Calculated properties

formula  symmetry  method  theoretical Eg (direct) [eV]  density ρ [g/cm³]  decomposition energy (negative if stable) [meV/atom]  observed
silicon(II) sulfide (SiS)  Cmcm  B3LYP  1.58  1.31  83  SiS (phase not stated): density = 1.853 g/cm³ (288 K)